{"formula": "surface reaction SiH4_ads → SiH3_ads + H_ads on CoSi(100), Co/Si termination", "xc": "r2SCAN+rVV10//rev-vdW-DF2", "remark": "not checked against measurements; the slab's lower magnetic state isn't used", "reaction energy (each species adsorbed separately) [eV]": -0.41}
{"formula": "the gas-phase dissociative electron attachment e⁻ + PhNO2 → Ph + NO2⁻", "case": "parent molecule: nitrobenzene", "xc": "r2SCAN-D4//ωB97X-D3(BJ)", "remark": "not checked against measurements", "thermochemical threshold energy at 0 K [eV]": 0.93}
{"formula": "amorphous InGaZnO4 of low density (5.53 g/cm³)", "case": "metal atom (of those within 4 Å) whose 1s level changes most at interstitial H (charge +1)", "xc": "HSE06 ΔSCF on r2SCAN geometries", "remark": "not checked against measurements; a learned potential made the glass; without the cell's charged background, about 0.2 eV higher per unit of positive charge; some sites include a lasting rearrangement of the glass", "core-level Ga 2p binding-energy shift (relative to its element's mean in the defect-free film, mean over 10 sites where that is Ga) [eV]": 0.28, "core-level Ga 2p binding-energy shift (relative to its element's mean in the defect-free film, lowest of 10 sites where that is Ga) [eV]": -0.11, "core-level Ga 2p binding-energy shift (relative to its element's mean in the defect-free film, highest of 10 sites where that is Ga) [eV]": 0.75, "core-level In 3d binding-energy shift (relative to its element's mean in the defect-free film, mean over 11 sites where that is In) [eV]": 0.25, "core-level In 3d binding-energy shift (relative to its element's mean in the defect-free film, lowest of 11 sites where that is In) [eV]": -0.30, "core-level In 3d binding-energy shift (relative to its element's mean in the defect-free film, highest of 11 sites where that is In) [eV]": 0.77}
{"formula": "interstitial O in amorphous In-Ga-Zn oxide (In:Ga:Zn = 2:1:1)", "case": "at a site where it rests at charge 0 as a peroxide ion, with O bonded to In at 2.18 Å, Ga at 2.19 Å, In at 2.24 Å, and O bonded to In at 2.11 Å", "xc": "HSE06 hybrid DFT", "remark": "a learned potential made the glass; not checked against measurements, and a related check on crystals missed; one site in one model", "transition level above valence band (0/-2) [eV]": 1.51}
{"formula": "pair of neutral Li and Zr atoms in vacuum", "case": "spin-polarized (unrestricted), lowest state found", "xc": "scalar-relativistic r2SCAN", "expectation value of S² (0.8 Å apart)": 0.80, "expectation value of S² (0.9 Å apart)": 0.82, "expectation value of S² (1 Å apart)": 0.86, "expectation value of S² (1.1 Å apart)": 0.94, "expectation value of S² (1.2 Å apart)": 1.03, "expectation value of S² (1.3 Å apart)": 1.11}
{"formula": "polar o-Hf0.5Zr0.5O2 with 6.25% of the cations replaced by Cr and 1.56% of the O sites left vacant as compensation", "case": "at zero stress, single quasirandom Hf15Zr15Cr2O63 supercell without domain walls, tensor axes: 1 long axis, 3 along P (P = 0 in fluorite)", "xc": "r2SCAN+rVV10", "remark": "not checked against measurements", "piezoelectric constant e33 [C/m²]": -1.60, "piezoelectric constant e31 [C/m²]": -1.34, "piezoelectric constant e32 [C/m²]": -1.40, "piezoelectric constant e15 [C/m²]": -0.21, "piezoelectric constant e24 [C/m²]": 0.60}
{"formula": "ZnF2 (110)", "case": "reaction Zn(C2H5)2* → Zn vacancy + Zn(C2H5)2(g) at a top Zn atom (originally bonded to 5 F), 1.65 nm² surface cell", "xc": "HSE06-D3(BJ)//r2SCAN+rVV10", "remark": "not checked against measurements; a state may be metastable", "desorption energy of the etch product [eV]": 0.61}
{"formula": "isolated slab with 8 metal-atom layers built from bulk P42/nmc ZrO2 in the (100) orientation", "case": "reference cell for hkl: 3.6 × 3.6 × 5.2 Å, adsorbate loading per face: 1 H2O per 37 Å²", "xc": "r2SCAN+rVV10", "remark": "not checked against measurements; it may have no barrier to the lower form; only metastable", "energy relative to the bulk monoclinic (P21/c) phase and free H2O at 0 K [meV per cation]": 335.6, "energy above the lowest structure found for this film [meV per cation]": 12}
{"formula": "amorphous In-Ga-O with In:Ga = 1:1", "case": "O atom (bonded to 1 In and 3 Ga; 2.46 Å from the defect) at an O vacancy (charge 0; the missing O was bonded to 1 In and 2 Ga; nearest metals Ga at 1.5 Å, Ga at 1.6 Å, In at 2.3 Å, In at 3.5 Å and Ga at 3.6 Å)", "xc": "LAK on r2SCAN geometries", "remark": "such values missed their lab check; a learned potential made the glass; includes a lasting rearrangement of the glass", "quadrupole coupling C_Q of ¹⁷O [MHz]": 2.77}
{"formula": "molecular O2 trapped interstitially in an amorphous In/Ga/Zn oxide, In:Ga:Zn = 2:1:3", "case": "site bordering a void, molecular O2 with S = 1 for q = 0, O–In bond length 2.63 Å, other O without metal bonds", "xc": "HSE06 (relaxed in HSE06)", "remark": "a learned potential made the glass; not checked against measurements, and a related check on crystals missed; one site in one model", "transition level below conduction band (0/-2) [eV]": 0.71, "transition level below conduction band (0/-1) [eV]": 0.75, "transition level below conduction band (-1/-2) [eV]": 0.67}
{"formula": "amorphous In-Zn oxide (In:Zn = 1:5)", "case": "O atom (bonded to 1 In and 3 Zn; 3.04 Å from the defect) at an O vacancy holding one H (charge -1; as H on metal; the missing O was bonded to 1 In and 3 Zn; nearest metals Zn at 1.8 Å, Zn at 2.2 Å, In at 2.3 Å, Zn at 2.5 Å and Zn at 3.1 Å)", "xc": "r2SCAN meta-GGA", "remark": "such values missed their lab check; a learned potential made the glass; it may ionize in a larger cell; metals trap two of the electrons, and in HSE06 such forms are almost never as stable as charge +1", "quadrupole coupling C_Q of ¹⁷O [MHz]": -2.63, "field-gradient asymmetry η": 0.66}
{"formula": "sublimation Ga3(CH4N)3H6(s) → Ga3(CH4N)3H6(g) (CH4N has SMILES C[NH-])", "case": "molecular crystal, space group Pna21, 4 formula units per primitive cell", "xc": "PBE0-D4//rev-vdW-DF2", "remark": "the same calculation in rev-vdW-DF2 missed its lab check on differences between like compounds", "static sublimation energy (no vibrations) [kJ/mol]": 114.0, "sublimation enthalpy at 298 K (estimated as the static energy minus 2RT) [kJ/mol]": 109.0, "D4 dispersion part of the static sublimation energy [kJ/mol]": 93.8}
{"formula": "perovskite SrTiO3 with 1 Nb for Ti and 1 N for O in 4 formula units", "case": "lowest arrangement found, stress-free, space group P4, pseudocubic axes a ≤ b ≤ c", "xc": "r2SCAN+rVV10", "remark": "this method missed its lab check; functionals disagree on whether it's polar; the cell is polar, so this may be a frozen ferroelectric's response; omits the quantum motion that keeps real SrTiO3 non-polar", "soft-mode frequency along a [cm-1]": 56, "soft-mode frequency along b [cm-1]": 56, "soft-mode frequency along c [cm-1]": 142, "soft-mode share of the ionic permittivity along a": 0.51, "soft-mode share of the ionic permittivity along b": 0.51, "soft-mode share of the ionic permittivity along c": 0.27}
{"formula": "gas-phase dissociation InH(NMe3)⁺ → InH⁺ + NMe3", "xc": "ωB97M-V//ωB97X-D3(BJ)", "remark": "not checked against measurements", "dissociation energy at 0 K [eV]": 1.85}
{"formula": "bare Cu(100)", "case": "ordered monolayer of the thiol C11H24OS (R-SH → RS* + ½ H2, R = 11-hydroxyundecyl), 4.51 molecules per nm², 2 per cell", "xc": "optB88-vdW on rev-vdW-DF2 geometries", "remark": "not checked against measurements; noisy by about 0.05 eV", "work function of the uncoated surface [eV]": 4.85}
{"formula": "α-cristobalite SiO2(101) at a single-silanol coverage of 4.9 groups/nm²", "case": "etch step (*O)3Si(SH) + HCl(g) → (*O)2SiCl(SH) + *OH (HCl breaking the Si-O back bond), 1.63 nm² surface cell", "xc": "r2SCAN+rVV10", "zero-point correction to the activation barrier (from the adsorbed state) [eV]": 0.07, "zero-point correction to the transition-state energy (relative to the separated reactants) [eV]": 0.13, "zero-point correction to the adsorption energy before reaction [eV]": 0.06, "zero-point correction to the reaction energy (from the separated reactants to the product) [eV]": 0.12}
{"formula": "the transition state of the gas-phase reaction Hf(CH3O)(MeCp)2(CH3) + cyclo[CH2SiH2CH2SiH2] → Hf(CH2SiH2CH2SiH2CH3)(CH3O)(MeCp)2", "case": "singlet path; second reactant: a molecular model of a carbosilane ring of two Si; surface modeled: a low-k organosilicate", "xc": "ωB97X-D3(BJ)", "remark": "another of the model's groups binds in the highest saddle, which may lie too low", "Si-C distance (forming bond) [Å]": 2.19, "Si-C Mayer bond order (forming bond)": 0.53}
{"formula": "adsorbed Si(CH3)(OC(CH3)(CHC(CH3)(O))) on iridium (111)", "xc": "optB88-vdW//rev-vdW-DF2", "remark": "the same calculation in rev-vdW-DF2 missed its lab check", "formation energy (against CH4(g), SiH4(g), H2O(g) and H2(g)) [eV]": 1.82}
{"formula": "reaction Ni(dmap)* → Ni* + dmap* on Ni(111)", "case": "dmap: 1-dimethylamino-2-propoxide", "xc": "rev-vdW-DF2", "remark": "this method puts whole depositions too far uphill", "reaction energy (each species adsorbed separately) [eV]": 0.31}
{"formula": "first activated complex formed as HF splits the silicon–nitrogen bond of Si(NH2)3-NHSi(CH3)3 (a cluster mimicking SiCN) in aqueous solution", "case": "3 further explicit waters, etchant at 1 mol/L, associative path; at this point: Si-F forms", "xc": "B3LYP-D4/C-PCM", "Si-N distance (bond to the leaving group) [Å]": 1.734, "magnitude of the imaginary frequency [cm-1]": 137, "Si-F distance (forming bond) [Å]": 2.249, "angle between the forming bond and the bond to the leaving group [degrees]": 175}
{"formula": "interstitial O in amorphous In-Ga-Zn oxide (In:Ga:Zn = 5:1:3)", "case": "at a site where it rests at charge 0 as a peroxide ion, with O bonded to In at 2.15 Å, In at 2.15 Å, Ga at 2.33 Å, and O bonded to Ga at 1.91 Å, In at 2.51 Å", "xc": "r2SCAN meta-GGA", "remark": "a learned potential made the glass; not checked against measurements, and a related check on crystals missed; the RPA puts such levels lower in energy; one site in one model", "transition level below conduction band (0/-2) [eV]": 0.58}
{"formula": "β-Ga2O3", "sg": "C2/m", "case": "vacancy of Ga next to a vacancy of O, charge 0, spin 1/2, on the Ga site with 4 O at a mean 1.84 Å and the O site with 3 Ga at a mean 1.91 Å, about Cs symmetry, nucleus: Ga with 4 O at 1.82 to 1.87 Å, 4.29 Å from the atom with the most spin", "xc": "DD-PBE0 on HSE06 geometries", "remark": "the isotropic part lacks core polarization", "isotropic ⁶⁹Ga hyperfine coupling a [MHz]": -3.74, "axial ⁶⁹Ga hyperfine coupling b (A∥ = a + 2b) [MHz]": 0.38}
{"formula": "180° domain wall on the (10-10) plane in wurtzite Al0.917La0.083N", "case": "IDB*-type inversion domain wall (zigzag), one random occupation of a 216-site cell", "xc": "LDA on r2SCAN+rVV10 geometries", "remark": "not checked against measurements", "wall energy [mJ/m²]": 170, "mean barrier for the wall to move one step, held flat [mJ/m²]": 537}
{"formula": "loss of H⁺ and H2O from [Fe(NH3)2(H2O)4]²⁺ to give [Fe(NH3)2(OH)(H2O)2]⁺ in aqueous solution", "xc": "ωB97M-V/SMD//B3LYP-D4 with no outer waters and a literature proton hydration energy", "remark": "this method missed its lab check; the method's mean absolute error on like measurements is 4.1 log units", "pKa at 25 °C": 7.4, "standard Gibbs energy of reaction at 25 °C [kJ/mol]": 42.0}